Computed values

gaseous SnCl3(OMe), name: trichloro(methoxo)tin by G0W0@ωB97X-D3(BJ)//ωB97X-D3(BJ) -> binding energy of occupied level 1 (counted from the highest, with levels of like energy grouped) 11.3 eV
bare Si0.5Ge0.5(100), with buckled dimers (p(2×2)), O atom (bonded to H and C, and to Si of the surface) of intact adsorbed iPrOH, coverage 0.82 per nm² by HSE06 ΔSCF on r2SCAN+rVV10 geometries (remark: not checked against measurements; one random arrangement of the alloy) -> core-level O 1s binding-energy shift (relative to O bonded to H and C in gaseous iPrOH) 0.80 eV